Calculated properties

Q: What does PBEsol give for In<sub>2</sub>GeSTe<sub>2</sub> [P3m1, no. 156]?
A: The density of states within about 0.2 eV of the Fermi level is 0.444 states/eV per atom.

Q: What does PET-OMat-S (machine-learned potential) give for FePd<sub>3</sub>Ag [Cmcm, no. 63]?
A: The formation energy is -0.03 eV/atom.

Task: estimate the r²SCAN+rVV10 result for RhPt<sub>5</sub> [P4/mmm, no. 123].
Answer: theoretical band gap 0.00 eV

Q: What does PBEsol give for Ti5Al3 [Cmmm]?
A: The density of states within about 0.2 eV of the Fermi level is 0.862 states/eV per atom, the shear modulus (Hill average) is 67.48 GPa, the Young's modulus (Hill average) is 169.9 GPa, the Poisson's ratio (Hill average) is 0.259, the longitudinal speed of sound in a polycrystal is 7.059 km/s and the transverse speed of sound in a polycrystal is 4.026 km/s.